Simulation summary

At the PET-MAD-S 1.6 (machine-learned potential) level, hexagonal Al2Li3La (P6/mmm) (remark: doubtful: the cell is unstable against strain in DFT) shows a C11 of 35.01 GPa, a C12 of 70.52 GPa, a C13 of 13.98 GPa, a C33 of 84.40 GPa and a C44 of 27.41 GPa. At the EAM (force field) level, rhombohedral Cu3Ni3Zr2 (R32) shows a C11 of 158.0 GPa, a C12 of 118.0 GPa, a C13 of 102.0 GPa, a C33 of 183.6 GPa and a C44 of 38.15 GPa. At the EAM (force field) level, CoCu (Pm-3m) shows a C11 of 116.6 GPa, a C12 of 131.9 GPa and a C44 of 102.8 GPa. At the MACE-MPA-0 (machine-learned potential) level, CoCu3Sn4 (P4/mmm) (remark: doubtful: it relaxed to a cell whose proportions differ from the given one's by over 8%) shows a C11 of 81.52 GPa, a C12 of 77.91 GPa, a C13 of 82.22 GPa, a C33 of 98.32 GPa and a C44 of -4.61 GPa. According to MACE-MPA-0 (machine-learned potential), IrCu6 (R-3m) has a C11 of 244.0 GPa, a C12 of 118.5 GPa, a C13 of 87.02 GPa, a C33 of 282.4 GPa and a C44 of 27.90 GPa. At the SevenNet-0 (machine-learned potential) level, Ca3OTe2 (P-3m1) (remark: doubtful: the cell is unstable against strain in DFT) shows a C11 of 54.40 GPa, a C12 of 66.73 GPa, a C13 of 34.95 GPa, a C33 of 86.63 GPa and a C44 of 31.36 GPa. According to PET-MAD-S 1.6 (machine-learned potential), rhombohedral HgSiCl6 (R-3) has a C11 of 41.90 GPa, a C12 of 26.85 GPa, a C13 of 22.93 GPa, a C33 of 70.36 GPa and a C44 of -1.77 GPa. According to vdW-DF-cx, rhombohedral RbCl3 (R-3m) (in the unit cell of KCl3) has a C11 of 12.99 GPa, a C12 of 19.95 GPa, a C13 of 20.26 GPa, a C33 of 26.67 GPa and a C44 of -4.25 GPa. According to PET-OMat-S+D3(BJ) (machine-learned potential), hexagonal lutetium fluoride (P63/m) (in the unit cell of NpF3) has a C11 of 71.70 GPa, a C12 of 13.12 GPa, a C13 of 24.11 GPa, a C33 of 10.91 GPa and a C44 of 1.51 GPa. According to MACE-MPA-0 (machine-learned potential), cubic GaAu2Mn (Fm-3m) (in the unit cell of MnRh2Ga) has a C11 of 265.3 GPa, a C12 of 276.6 GPa and a C44 of 105.7 GPa. According to MACE-MPA-0 (machine-learned potential), rhombohedral CdBa2B2O6 (R-3m) has a C11 of 68.15 GPa, a C12 of 200.2 GPa, a C13 of 48.43 GPa, a C33 of 90.07 GPa and a C44 of -0.77 GPa. According to DFT-r2SCAN, NbVN (P4/nmm) (remark: doubtful) has a C11 of 502.9 GPa. At the PET-MAD-S 1.6 (machine-learned potential) level, tetragonal Sc3AgAs2Te2 (P-4m2) shows a C11 of 37.21 GPa, a C12 of 126.2 GPa, a C13 of 34.54 GPa, a C33 of 31.70 GPa and a C44 of -8.91 GPa. At the WC level, Cu3P (Pm-3m) (remark: doubtful: the cell is unstable against strain in DFT) shows a C11 of 191.1 GPa, a C12 of 11.23 GPa and a C44 of -5.11 GPa. According to SevenNet-l3i5 (machine-learned potential), tetragonal Ni5Ta (P4/mmm) has a C11 of 176.7 GPa, a C12 of 211.9 GPa, a C13 of 138.5 GPa, a C33 of 295.7 GPa and a C44 of 54.68 GPa. At the MACE-MPA-0 (machine-learned potential) level, TiBi2RuO6 (R3) shows a C11 of 181.7 GPa, a C12 of 169.0 GPa, a C13 of 86.64 GPa, a C33 of 127.5 GPa and a C44 of 35.27 GPa. According to PET-OMAD-S (machine-learned potential), cubic AlAu (P213) (remark: doubtful: the cell is unstable against strain in DFT) has a C11 of 66.90 GPa, a C12 of 120.8 GPa and a C44 of -5.06 GPa. According to EAM (force field), tetragonal Cu5Ta3 (P4/mmm) has a C11 of 175.5 GPa, a C12 of 51.60 GPa, a C13 of 135.2 GPa, a C33 of 200.8 GPa and a C44 of 96.60 GPa. At the MACE-MPA-0 (machine-learned potential) level, rhombohedral Ir2Ti3Hf3 (R32) (remark: doubtful: it relaxed to a cell whose proportions differ from the given one's by over 8%) shows a C11 of 170.2 GPa, a C12 of 108.6 GPa, a C13 of 129.5 GPa, a C33 of 176.9 GPa and a C44 of -2.29 GPa. According to SevenNet-l3i5 (machine-learned potential), Eu2Ni3 (P-3m1) (remark: doubtful: it relaxed to a cell whose proportions differ from the given one's by over 8%) has a C11 of 128.5 GPa, a C12 of 58.23 GPa, a C13 of 0.23 GPa, a C33 of 1.34 GPa and a C44 of 0.25 GPa. At the SevenNet-0 (machine-learned potential) level, tetragonal Sn2GaFe5 (P4/mmm) shows a C11 of 138.9 GPa, a C12 of 148.0 GPa, a C13 of 131.6 GPa, a C33 of 147.1 GPa and a C44 of 65.16 GPa. At the PET-OMAD-S (machine-learned potential) level, hexagonal PtCaO3 (P63mc) (remark: doubtful: the cell is unstable against strain in DFT) shows a C11 of 79.48 GPa, a C12 of 8.69 GPa, a C13 of 11.23 GPa, a C33 of 292.6 GPa and a C44 of -36.05 GPa. At the PBEsol+D3 level, LiO2Cl (P42/ncm) (remark: doubtful: it relaxed to a cell whose proportions differ from the given one's by over 8%) shows a C11 of 35.07 GPa, a C12 of 25.19 GPa, a C13 of 22.58 GPa, a C33 of 29.46 GPa and a C44 of -1.00 GPa. According to PET-OMat-S (machine-learned potential), rhombohedral RbCN (R3m) has a C11 of 14.92 GPa, a C12 of 13.86 GPa, a C13 of 10.11 GPa, a C33 of 45.87 GPa and a C44 of 2.44 GPa.